Simulation summary

Within r2SCAN+rVV10, an isolated slab with 6 metal-atom layers built from bulk non-polar Pbcn HfO2 in the (100) orientation (top and bottom surfaces each with 1 HF added per 30 Å², Miller indices of the 4.9 × 5.7 × 5.2 Å cell) (remark: not checked against measurements) is found to have a surface energy γ (mean of both faces, relative to the crystal and free HF at 0 K) of 0.84 J/m², a relative energy ΔE taking the bulk m-phase (P21/c) and isolated HF at 0 K as zero of 380.2 meV per cation, a ΔE_bulk of the parent phase relative to the m-phase (P21/c) of 120.4 meV per cation and an average adsorption energy E_ads per HF molecule, referenced to the clean slab (negative if favourable) of -2.793 eV.
The (132) surface of NiSi2 (fluorite structure, unreconstructed, terrace ending in a whole Si-Ni-Si layer, vicinal to (111), lowest-energy edge termination in PBEsol at midway chemical potentials, whose least coordinated atom is Si with 5 neighbours, stoichiometric) was studied in RPBE on rescaled PBEsol geometries (remark: not checked against measurements), where its surface energy γ equals 1.09 J/m².
the (553) CoSi2 surface (unreconstructed fluorite lattice, miscut from (111), terraces capped by a whole Si-Co-Si triple layer, energetically preferred edge in PBEsol with chemical potentials halfway between their limits, 6-coordinate Co as the most undercoordinated atom, bulk stoichiometry preserved) was studied in r2SCAN+rVV10 on rescaled PBEsol geometries (remark: not checked against measurements), where its surface energy γ equals 2.11 J/m².
Within PBEsol on r2SCAN+rVV10 geometries, a substrate-free ultrathin film of anatase-type TiO2 (parent space group I41/amd, (112) orientation, 4 cation layers) (nothing adsorbed on either face) (remark: not checked against measurements) is found to have a surface energy γ (mean of both faces) of 0.87 J/m² and an abs(E_vac(top face) − E_vac(bottom face)) of 0.00 eV.